First-principles data

H3PO2 (P21); hybrid DFT (HSE06); computed band gap: 6.93 eV
Ca₂LiSiN₃ (C2/m, #12); hybrid DFT (HSE06); computed band gap: 3.71 eV
Re5Os3Pd4 (P3m1); DFT (r2SCAN); net moment: 0.00 μB/atom
FeCd₃O₅ (P1, #1); r2SCAN+U; computed least direct gap: 0.74 eV